First-principles data

With r2SCAN+rVV10, we obtain for SiMe3(OH) adsorbed on fluorinated α-Al2O3(0001), with 15.3 bridging F per nm² (coverage 0.73 per nm², intact) a shortest adsorbate-surface O(ads)···Al(surf) contact (non-bonded) of 3.19 Å and a largest Δr(Si–C) upon adsorption of -0.010 Å.